compound  symmetry  system  theory  remark  result
MoVS4  P-6m2, #187  -  LDA  -  DOS within ~0.2 eV of E_F 0.513 states/eV per atom; largest local magnetic moment (spin contribution) 0.000 Bohr magnetons; near-E_F spin polarization -20.57 %
La2RuVO6  P4/mmm  at 2.5 GPa  PBE  doubtful  DOS within ~0.2 eV of E_F 0.485 states/eV per atom; largest local magnetic moment (spin contribution) 1.286 Bohr magnetons
SbB3N4  Pmm2, #25  -  rev-vdW-DF2  -  DOS within ~0.2 eV of E_F 0.218 states/eV per atom
Na5PF2  P4/mmm  -  PBE+D4  -  DOS within ~0.2 eV of E_F 0.062 states/eV per atom